Computed values

Formula, Case, Method, Remark, IAO atomic charge of oxygen in the electronic ground state [e]
Si(001)/SiO2/HfO2 structure with aluminum incorporated in the gate dielectric, O atom (bonded to 2 Hf at 1.88 to 1.98 Å with an angle of 136°; 4.0 Å into the amorphous HfO2 from the SiO2/HfO2 interface nearest the channel's upper face) in a stack, HSE06, one small model of the interface, -0.69
SiO2 on Si(001) (model 3), "O atom (bonded to 2 Si at 1.62 to 1.68 Å with an angle of 118°; 3.7 Å from the defect's centre; 0.5 Å into the Si from the interface) at a Si dangling bond (backed by three Si, a centre of the Pb family) with added F (charge 0; 0.5 Å into the Si from the interface) in a stack", HSE06, one small model of the interface, -0.88
4H-SiC(11-20) surface covered with nitrided SiO2, O atom (bonded to 2 Si at 1.61 to 1.63 Å with an angle of 156°; 5.4 Å into the amorphous SiO2 from the interface) in a stack, HSE06, one small model of the interface, -0.92